DFT results

When the reaction C4H12NOSi* + H2O → C4H13NOSi + OH* at a full inhibitor layer of bis(dimethylamino)dimethylsilane (bound by SiMe2(NMe2)2 + H* → SiC4H12N* + C2H7N; 1.8 per nm²) on amorphous Al2O3 with 7.2 OH/nm² (1.11 nm² cell, gas at 10 Pa) is calculated with transition-state theory on ωB97M-V//r2SCAN+rVV10 (remark: r2SCAN+rVV10 missed its lab check on layers' densities and losses; one patch of a glass that a learned potential made; the slab has a lower form), the log10 of the site-normalised net rate (s⁻¹) at 150 °C, parallel reactions not considered is -4.9, the log10 of the site-normalised net rate (s⁻¹) at 250 °C, parallel reactions not considered is -3.5, the log10 of the site-normalised net rate (s⁻¹) at 350 °C, parallel reactions not considered is -2.8 and the log10 of the site-normalised net rate (s⁻¹) at 450 °C, parallel reactions not considered is -2.3. We ran HSE06 on O-deficient, Sr-doped monoclinic HfO2 (P21/c), 9.38% of cation sites holding Sr and 4.69% of O sites empty for charge neutrality (stress-free, one quasi-random Hf29Sr3O61 cell) (remark: not checked against measurements) and found that its ⟨ε_∞⟩ is 4.11. We ran r2SCAN+rVV10 on tetragonal (P42/nmc) Hf0.5Zr0.5O2 with Gd on 3.12% of the cation sites, Ga on 3.12% of the cation sites and compensating vacancies on 1.56% of the O sites (stress-free, one quasi-random Hf15Zr15GdGaO63 cell) (remark: not checked against measurements; the tetragonal cell is distorted, and is tetragonal only on average) and found that its bulk modulus (Voigt–Reuss–Hill average) is 177 GPa and its Hill shear modulus, G_H is 56 GPa. We ran r2SCAN with half a core hole on an O atom (neighbours Zn at 2.07 Å (which has 4 O), In at 2.13 Å (5 O), In at 2.17 Å (6 O), In at 2.18 Å (6 O)) in a-In–Ga–Zn–O with cation ratio In:Ga:Zn = 5:1:3 (defect-free, quenched sample 4, 1 eV broadening, energy scale calibrated to ZnO's measured peak) (remark: not checked against measurements; a learned potential made the glass) and found that its O K-edge absorption intensity at the top of peak 1 of 4 (as a cross section) is 0.91 Mb, its X-ray absorption cross-section σ at the 2nd of 4 O K-edge peaks is 0.97 Mb, its O K-edge XANES peak cross-section (peak 3 of 4) is 0.88 Mb and its oxygen K-edge X-ray absorption cross section at peak 4 of 4 is 0.86 Mb.